Q: What does r2SCAN meta-GGA give for Hf₂InS [R3m, no. 160]?
A: The resistivity times mean free path, ρλ (in the basal plane) is 16.22 10⁻¹⁶ Ω m² and the resistivity times mean free path, ρλ (along c) is 45.01 10⁻¹⁶ Ω m².

Task: estimate the DFT (PBEsol) result for Al₄RhRu₃ [Pmmm, no. 47].
Answer: lowest optical phonon at the zone centre (negative if imaginary) 106.5 cm⁻¹, electron-phonon coupling constant λ 0.303 and electrons' mean free path at 300 K 9.529 nm

Q: What does HSE06 hybrid DFT give for ScBiS3 [R3c] (remark: without LO-TO splitting)?
A: The highest zone-center phonon is 343 cm-1.

Q: What does HSE06 hybrid DFT give for TaVIr2 [I-4m2] (on the lattice of TaCoIr2)?
A: The lowest optical phonon at the zone centre (negative if imaginary) is 138.1 cm⁻¹.

Q: What does MACE-MPA-0 (machine-learned potential) give for CNNbV [P4/nmm, no. 129] (remark: doubtful: it relaxed to a cell whose proportions differ from the given one's by over 8%)?
A: The elastic constant C44 is 69.90 GPa, the Poisson's ratio (Hill average) is 0.309, the longitudinal speed of sound in a polycrystal is 7.548 km/s, the transverse speed of sound in a polycrystal is 3.971 km/s and the elastic Debye temperature is 604.2 K.

Q: What does rev-vdW-DF2 give for Al₂LaMgPt₂ [P3̄m1, no. 164]?
A: The density of states within about 0.2 eV of the Fermi level is 0.592 states/eV per atom.

Q: What does HSE12 give for NbOsBi [F-43m]?
A: The calculated band gap is 1.28 eV.

Task: estimate the HSE06 hybrid DFT result for Al₂As₃Na₆P [Cm, no. 8].
Answer: calculated smallest direct gap 1.893 eV

Task: estimate the N12 result for MgTiIrIn [F-43m] (remark: doubtful).
Answer: static dielectric constant 41.2

Task: estimate the r2SCAN+rVV10 result for Mg₂N₂Ni [C2/m, no. 12] ((001)-plane biaxial strain: +3%, cell clamped out of plane).
Answer: density of states within about 0.2 eV of the Fermi level 0.137 states/eV per atom, energy relative to the unstrained cell 18.13 meV/atom and mean in-plane stress, positive in tension 7.664 GPa

Task: estimate the HSE06+D3 result for I₆Li₂Zr [R3̄, no. 148].
Answer: volume 35.0 Å³/atom

Task: estimate the optB88-vdW result for Ba₂Bi₂O₂S₃ [C2/m, no. 12] (-1.5% equibiaxial strain in (100)).
Answer: calculated smallest direct gap 1.777 eV